## Ca₂TiO₄ [Fd3̄m]
r²SCAN results
self-trapping energy EST for electrons: 0.60 eV
depth of the electron polaron state below the conduction band minimum: 1.77 eV
depth of the small electron polaron state localised on titanium: 1.77 eV

## Zn10Ti19O48 [P1]
r²SCAN results
self-trapping energy EST for electrons: 0.48 eV
depth of the electron polaron state below the conduction band minimum: 1.20 eV
depth of the small electron polaron state localised on titanium: 1.20 eV

## CaMgTiO₄ [Pnma]
r²SCAN results
self-trapping energy EST for electrons: 1.05 eV
depth of the electron polaron state below the conduction band minimum: 2.30 eV
depth of the small electron polaron state localised on titanium: 2.30 eV

## rubidium metatitanate [Cmcm]
r²SCAN results
self-trapping energy EST for electrons: 0.40 eV
depth of the electron polaron state below the conduction band minimum: 1.28 eV
depth of the small electron polaron state localised on titanium: 1.28 eV

## clinopyroxene ZnSiO3 [C2/c]
r²SCAN+rVV10 results
remark: no self-trapped carrier was found
self-trapping energy EST for electrons: 0.00 eV

## gamma′-V2O5 [Pnma]
r²SCAN results
self-trapping energy EST for electrons: 0.31 eV
depth of the electron polaron state below the conduction band minimum: 0.83 eV

## Tl2WO6 [P-1]
r²SCAN results
remark: no self-trapped carrier was found
self-trapping energy EST for electrons: 0.00 eV

## vanadyl arsenate [P1̄]
r²SCAN+rVV10 results
self-trapping energy EST for electrons: 0.63 eV
depth of the electron polaron state below the conduction band minimum: 1.30 eV
self-trapping energy EST of an electron polaron on a metal or metalloid atom: 0.63 eV

## Cs₄Zn₅W₆O₂₅ [R3]
r²SCAN results
self-trapping energy EST for electrons: 0.66 eV
depth of the electron polaron state below the conduction band minimum: 2.00 eV
self-trapping energy EST of an electron polaron on a metal or metalloid atom: 0.66 eV

## LaTiClF6 [P63/mmc]
r²SCAN results
self-trapping energy EST for electrons: 1.22 eV
depth of the electron polaron state below the conduction band minimum: 2.49 eV
self-trapping energy EST of an electron polaron on a metal or metalloid atom: 1.22 eV

## NbO(AsO₄) [P4/n]
r²SCAN+rVV10 results
self-trapping energy EST for electrons: 0.20 eV
depth of the electron polaron state below the conduction band minimum: 1.20 eV

## potassium lithium tungstate [Cc]
r²SCAN results
self-trapping energy EST for electrons: 1.05 eV
depth of the electron polaron state below the conduction band minimum: 2.54 eV
depth of the small electron polaron state localised on tungsten: 2.54 eV

## Sn(PO₄)F [C2/c]
r²SCAN results
self-trapping energy EST for electrons: 0.43 eV
depth of the electron polaron state below the conduction band minimum: 2.10 eV
depth of the small electron polaron state localised on tin: 2.10 eV

## Al₂WO₆ [P4₂/mnm]
r²SCAN results
self-trapping energy EST for electrons: 0.27 eV
depth of the electron polaron state below the conduction band minimum: 1.15 eV

## TiV₂O₇ [Pa3̄]
r²SCAN results
remark: no self-trapped carrier was found
self-trapping energy EST for electrons: 0.00 eV

## Na2MoO4 [Fddd]
r²SCAN results
self-trapping energy EST for electrons: 1.06 eV
depth of the electron polaron state below the conduction band minimum: 2.43 eV
depth of the small electron polaron state localised on molybdenum: 2.43 eV